Calculated properties

- Sr2CuAg4Al5 in Amm2: r2SCAN nearest-neighbour bond length d(Cu–Al) 2.57 Å, nearest-neighbour bond length d(Ag–Al) 2.60 Å, nearest-neighbour bond length d(Sr–Cu) 3.27 Å, nearest-neighbour bond length d(Sr–Ag) 3.34 Å
- Mg4PdSb in C2/c, no. 15: r2SCAN nearest-neighbour bond length d(Mg–Pd) 2.63 Å, nearest-neighbour bond length d(Mg–Sb) 2.94 Å
- Ba6AsSe2I3 in C2/m, no. 12: r2SCAN+rVV10 nearest-neighbour bond length d(Ba–As) 3.21 Å, nearest-neighbour bond length d(Ba–Se) 3.25 Å, nearest-neighbour bond length d(Ba–I) 3.56 Å
- BaNi2In2 in C2/m, no. 12: r2SCAN d_NN(Ni–Ni) 2.50 Å, nearest-neighbour bond length d(Ni–In) 2.62 Å, nearest-neighbour bond length d(Ba–Ni) 3.02 Å
- K4CuSi2O7 in P-1, no. 2: r2SCAN+U nearest-neighbour bond length d(Si–O) 1.59 Å, nearest-neighbour bond length d(Cu–O) 1.96 Å, nearest-neighbour bond length d(K–O) 2.65 Å
- Cs3AcNp2O9 in P-3m1: r2SCAN+U nearest-neighbour bond length d(Np–O) 2.02 Å, nearest-neighbour bond length d(Ac–O) 2.52 Å, nearest-neighbour bond length d(Cs–O) 3.12 Å
- Sc4PdAg in F-43m, no. 216: r2SCAN nearest-neighbour bond length d(Sc–Pd) 2.70 Å, nearest-neighbour bond length d(Sc–Ag) 2.91 Å
- Y3IrGe3 in C2/m, no. 12: r2SCAN nearest-neighbour bond length d(Ir–Ge) 2.48 Å, d_NN(Ge–Ge) 2.65 Å, nearest-neighbour bond length d(Y–Ge) 2.94 Å
- K2AgMnBr5 in Cmc21: r2SCAN+U+rVV10 nearest-neighbour bond length d(Mn–Br) 2.60 Å, nearest-neighbour bond length d(Ag–Br) 2.64 Å, nearest-neighbour bond length d(K–Br) 3.18 Å
- SrLa2TiN4 in Cmcm, no. 63: r2SCAN nearest-neighbour bond length d(Ti–N) 1.87 Å, nearest-neighbour bond length d(La–N) 2.48 Å, nearest-neighbour bond length d(Sr–N) 2.87 Å
- Fe3AsN in I4/mcm, no. 140: r2SCAN nearest-neighbour bond length d(Fe–N) 2.00 Å, nearest-neighbour bond length d(Fe–As) 2.44 Å
- FrAmSe4 in P4/nbm: r2SCAN+rVV10 d_NN(Se–Se) 2.39 Å, nearest-neighbour bond length d(Am–Se) 3.03 Å, nearest-neighbour bond length d(Fr–Se) 3.75 Å
- Li2Fe2O(PO4)2F in P1, no. 1: r2SCAN+U nearest-neighbour bond length d(P–O) 1.53 Å, nearest-neighbour bond length d(Fe–O) 1.76 Å, nearest-neighbour bond length d(Li–F) 1.92 Å, nearest-neighbour bond length d(Li–O) 1.96 Å
- NH4Zn(NH3)PO4 in P2_1/c, no. 14: r2SCAN+rVV10 nearest-neighbour bond length d(N–H) 1.02 Å, nearest-neighbour bond length d(P–O) 1.53 Å, nearest-neighbour bond length d(Zn–O) 1.91 Å
- MnMoO3(SeO3)·H2O in P-1, no. 2: r2SCAN+U nearest-neighbour bond length d(H–O) 0.98 Å, nearest-neighbour bond length d(Se–O) 1.66 Å, nearest-neighbour bond length d(Mo–O) 1.73 Å, nearest-neighbour bond length d(Mn–O) 2.09 Å
- LiNiNpS3 in P2_1/m, no. 11: r2SCAN nearest-neighbour bond length d(Ni–S) 2.26 Å, nearest-neighbour bond length d(Li–S) 2.63 Å, nearest-neighbour bond length d(Np–S) 2.67 Å
- CrRh4Zn3 in Pmmm: r2SCAN nearest-neighbour bond length d(Cr–Rh) 2.57 Å, nearest-neighbour bond length d(Rh–Zn) 2.59 Å
- Y4InAlO in Cmcm, no. 63: r2SCAN nearest-neighbour bond length d(Y–O) 2.30 Å, nearest-neighbour bond length d(Y–Al) 3.13 Å, nearest-neighbour bond length d(Y–In) 3.16 Å
- KNaPu2Br8 in P2/m: r2SCAN+U nearest-neighbour bond length d(Pu–Br) 2.83 Å, nearest-neighbour bond length d(Na–Br) 2.93 Å, nearest-neighbour bond length d(K–Br) 3.17 Å
- Cs2OsCl2F4 in Fmmm, no. 69: r2SCAN+rVV10 nearest-neighbour bond length d(Os–F) 1.91 Å, nearest-neighbour bond length d(Os–Cl) 2.34 Å, nearest-neighbour bond length d(Cs–F) 3.20 Å
- Ba5Al5Pb in P-6m2: r2SCAN d_NN(Al–Al) 2.71 Å, nearest-neighbour bond length d(Ba–Al) 3.51 Å, nearest-neighbour bond length d(Ba–Pb) 3.51 Å
- Ba3Au4Sn4 in Immm, no. 71: r2SCAN nearest-neighbour bond length d(Au–Sn) 2.73 Å, nearest-neighbour bond length d(Ba–Au) 3.63 Å, nearest-neighbour bond length d(Ba–Sn) 3.64 Å
- SrTiSb2 in R-3m: r2SCAN+rVV10 nearest-neighbour bond length d(Ti–Sb) 2.83 Å, nearest-neighbour bond length d(Sr–Sb) 3.28 Å
- C22H36CoN6O12 in P-1: r2SCAN+rVV10 nearest-neighbour bond length d(H–O) 0.97 Å, nearest-neighbour bond length d(N–H) 1.05 Å, nearest-neighbour bond length d(H–C) 1.09 Å, nearest-neighbour bond length d(C–O) 1.24 Å, nearest-neighbour bond length d(N–C) 1.33 Å, nearest-neighbour bond length d(N–Co) 2.06 Å